DFT results

Calculations on Sc5Mg2 [I4/mmm] with r2SCAN yield a bare conduction-electron plasma energy E_p of 2.25 eV, an unscreened plasma energy (minimum over polarisation directions) of 0.80 eV, a lowest plasmon energy of 12.55 eV, a −ε_1/ε_2 at 633 nm of 0.28, an opaque-surface solar absorptance α_sol of 40 % and a visible transmittance T_vis at a film thickness of 10 nm of 29 %.